r2SCAN with HSE06 band edges gives the Cl_O defect in AlGa7O12 (space group No. 2) (site 2i at 0.2 0.47 0.7, in the growth that favours it most) (remark: further charges may be stable) a formation energy with Fermi level in mid gap of 0.30 eV.

DFT-r2SCAN predicts that AlCuOTe (space group No. 129) has a states at the Fermi level per eV per atom of its element (Cu 3d) of 0.098, a states at the Fermi level per eV per atom of its element (Al 3p) of 0.11, a states at the Fermi level per eV per atom of its element (O 2p) of 0.027, a states at the Fermi level per eV per atom of its element (Te 5s) of 0.013 and a states at the Fermi level per eV per atom of its element (Te 5p) of 0.48.

r2SCAN+rVV10 gives the 197Au Mössbauer spectrum of AuMo6Te6 (space group C2) a quadrupole splitting (Au) of 1.10 mm/s, a field gradient Vzz (Au) of 9.08 ×10²¹ V/m² and a field gradient's asymmetry (Au) of 0.94.

r2SCAN with spin–orbit coupling gives holes in Zn4MgS5 (space group No. 156) a Seebeck coefficient at 600 K (doping 1e+18 per cm³) of 634 μV/K, a Seebeck coefficient at 600 K (doping 1e+19 per cm³) of 436 μV/K, a Seebeck coefficient at 600 K (doping 1e+20 per cm³) of 248 μV/K and a Seebeck coefficient at 600 K (doping 1e+21 per cm³) of 103 μV/K.

HSE06 with spin–orbit coupling predicts that holes in InNaCs2F6 (space group No. 225) (remark: The holes are so heavy that they may hop rather than move in bands, which the calculation assumes) has a Seebeck coefficient at 900 K (doping 1e+18 per cm³) of 960 μV/K, a Seebeck coefficient at 900 K (doping 1e+19 per cm³) of 761 μV/K, a Seebeck coefficient at 900 K (doping 1e+20 per cm³) of 563 μV/K and a Seebeck coefficient at 900 K (doping 1e+21 per cm³) of 365 μV/K.

r2SCAN with spin–orbit coupling gives free carriers (electrons) in delta-YPS (space group No. 62) a Seebeck coefficient at 600 K (doping 1e+21 per cm³) of -34 μV/K.

r2SCAN with spin–orbit coupling predicts that NiCo2Ti2 (space group No. 63) has a magnetic anisotropy constant of 0.15 MJ/m³ and a magnetic anisotropy energy of 0.029 meV per magnetic atom.

r2SCAN with HSE06 band edges gives the P_O defect in Ba3BO3P (space group No. 194) (in the growth that favours it most) (remark: further charges may be stable) a formation energy with Fermi level at valence band top (charge +2) of 1.07 eV and a formation energy with Fermi level at valence band top (charge -1) of 2.88 eV.